Simulation summary

Formula & Space group & System & Method & Result \\
\hline
GaS (gallium(II) sulfide) & R-3m & +1.5% [11-20]/[0001] shear strain & LDA & energy relative to the unstrained structure 0.189 meV atom⁻¹; shear stress σ$_{s}$ 0.183 GPa \\
CaMgTe$_{2}$ & R-3m & -3.6% biaxial strain in (0001), no Poisson relaxation & r2SCAN & energy relative to the unstrained structure 27.57 meV atom⁻¹; mean in-plane stress (negative in compression) -4.487 GPa \\